compound & space group & system & experimental value & method & remark & result \\
\hline
Sr$_{2}$SiTe$_{2}$Se$_{2}$ & P2$_{1}$/m & - & - & DFT-HSE06 & - & computed E$_{g}$ 1.78 eV \\
lanthanum phosphide LaP$_{7}$ & P2$_{1}$/c & Cr on the P site & - & the study of a defect (r2SCAN, against HSE06's band edges) & - & ΔH$_{f}$ of the defect at E$_{F}$ = E$_{VBM}$ + E$_{g}$/2 in its most favorable growth limit 2.32 eV \\
hafnium selenide HfSe$_{3}$ & P2$_{1}$/m & scheme: MBD-FI, parts: layers & - & HSE06+MBD-FI (on r2SCAN+D4's structures) & - & HSE06 exfoliation energy per unit area with many-body dispersion (MBD-FI) 17.0 meV Å⁻² \\
CaCO$_{3}$ & P321 & - & CaCO3 (R-3c): cohesive energy = 2849.3 kJ/mol (298 K, standard enthalpy of atomisation); CaCO3 (calcite, R-3c): density = 2.71 g/cm³ (298 K) & DFT-r2SCAN & - & density 2.70 g/cm3; formation energy ΔE$_{cp}$ relative to the most competing phases 8 meV/atom; energy of cohesion 6.07 eV atom⁻¹ \\
SiSe & Pnma & - & - & r2SCAN+D4 & - & density 4.05 g/cm3; formation energy ΔE$_{cp}$ relative to the most competing phases 398 meV/atom \\
intermetallic Fe$_{2}$Ir$_{3}$ & R$\bar{3}$m & Ga as a dilute alloying solute & - & DFT-r2SCAN & - & solution energy of Ga -0.71 eV; gallium solution energy E$_{sol}$ at saturation 0.26 eV; Ga-induced volume change per dopant atom 1.6 Å^3 \\
beta-Ta$_{3}$Ge & - & (110) surface plane & - & DFT-r2SCAN & - & E$_{vac}$ − E$_{F}$ 3.74 eV \\
BiZn$_{4}$Cr$_{3}$(P$_{2}$O$_{7}$)$_{4}$ & P1 & - & - & r2SCAN+U & - & density 4.34 g/cm3; formation energy ΔE$_{cp}$ relative to the most competing phases 74 meV/atom \\
LiTlHPO$_{3}$ & C2 & - & - & the RPA on parting layers (on PBEsol's orbitals, with r2SCAN+rVV10's spacing and relaxation) & - & RPA exfoliation energy 10.5 meV Å⁻² \\
LiMg2Ga & Fm-3m & - & - & DFT-r2SCAN & - & bulk modulus 45 GPa \\
Au3Ga(NO2)4(NO3)16 & P-1 & - & - & HSE06+D3 & - & bandgap calculated with spin–orbit coupling (SOC) 3.52 eV; density 2.92 g/cm3; formation energy ΔE$_{cp}$ relative to the most competing phases 5 meV/atom \\
MnP-type PdSi & Pnma & (010) surface, slab: large & - & DFT-r2SCAN & - & ΔE_O* (r2SCAN) -1.10 eV \\
scandium hafnium nitride ScHf$_{5}$N$_{4}$ & C2/m & W as a dilute alloying solute & - & DFT-r2SCAN & - & solution energy of W 1.82 eV; tungsten solution energy E$_{sol}$ at saturation 2.01 eV; W-induced volume change per dopant atom -6.0 Å^3 \\
radium indium phosphide RaIn$_{2}$P$_{2}$ & P6$_{3}$/mmc & (10$\bar{1}$1) surface plane & - & DFT-r2SCAN & - & surface energy σ 0.66 J/m2 \\
AgInS2 & Pna21 & - & - & DFT-r2SCAN & - & enthalpy of formation -0.58 eV atom⁻¹ \\
tantalum aluminum nitride Ta$_{3}$Al$_{2}$N & P4$_{1}$32 & Si at an interstitial site & - & DFT-r2SCAN & with one N atom pushed out of its site & binding energy of an extra silicon atom to the host lattice -4.79 eV; ΔV$_{rel}$(Si_i) 24.1 Å^3 \\
intermetallic Pt$_{7}$Ag & Fm$\bar{3}$m & neutral Pt vacancy & - & r2SCAN with the RPA's correction & - & formation energy of a neutral Pt vacancy including the random phase approximation correction 1.25 eV \\
Rb$_{8}$Li$_{8}$Mg$_{7}$MoO$_{16}$ & P1 & - & - & DFT-r2SCAN & - & max. atomic moment 0.91 Bohr magnetons; magnetic polarization J 0.00 T; energy advantage of parallel spin alignment over the best alternative arrangement -1 meV per magnetic atom \\
Sb$_{3}$AsTe$_{3}$ & R$\bar{3}$m & - & - & DFT-HSE06 & without spin-orbit coupling & computed E$_{g}$ 0.00 eV \\
intermetallic Lu$_{3}$In & P6$_{3}$/mmc & (10$\bar{1}$0) surface plane & - & DFT-r2SCAN & - & surface energy σ 1.06 J/m2 \\
barium niobium oxide Ba$_{13}$Nb$_{14}$O$_{42}$ & P$\bar{1}$ & - & - & DFT-HSE06 & - & density 6.62 g/cm3; formation energy ΔE$_{cp}$ relative to the most competing phases 17 meV/atom \\
intermetallic BaAuSn$_{3}$ & I4mm & - & - & DFT-r2SCAN & - & bulk modulus 56 GPa \\
Ag2CdSnTe4 & I-42m & - & - & DFT-HSE06 & - & computed minimum direct energy gap 0.58 eV; bandgap calculated with spin–orbit coupling (SOC) 0.33 eV \\
lithium gold niobium oxide Li$_{24}$AuNb$_{7}$O$_{32}$ & R3m & - & - & DFT-r2SCAN & - & magnetic moment per atom 0.00 μ_B/atom \\
Ag2CdGeS4 & Pna21 & (011) surface & - & DFT-r2SCAN & - & surface energy σ 0.40 J/m2 \\
HoAuS2 & P3m1 & - & - & r2SCAN+rVV10 & - & density 7.98 g/cm3; formation energy ΔE$_{cp}$ relative to the most competing phases 174 meV/atom \\
tantalum carbide Ta$_{54}$C & P4/mmm & no spin & - & DFT-r2SCAN & - & enthalpy of formation -0.02 eV atom⁻¹ \\
TiNiSi-type YPdAl & - & (210) surface plane & - & DFT-r2SCAN & - & surface energy σ 1.31 J/m2 \\
HfTiW4 & F-43m & - & - & DFT-r2SCAN & - & enthalpy of formation -0.06 eV atom⁻¹ \\
Ba$_{2}$Si$_{5}$N$_{8}$ & Pmn2$_{1}$ & Na at an interstitial site & - & r2SCAN, against HSE06's band edges & - & defect donor level below the conduction band edge 0.28 eV; distance of the deepest charge transition level from the closer band edge 0.28 eV \\
Hg3SeS2 & C2 & - & - & DFT-r2SCAN & - & density 7.85 g/cm3; formation energy ΔE$_{cp}$ relative to the most competing phases 3 meV/atom; energy of cohesion 1.88 eV atom⁻¹ \\
CaCN$_{2}$ & R$\bar{3}$m & - & - & DFT-r2SCAN & - & magnetic moment per atom 0.00 μ_B/atom \\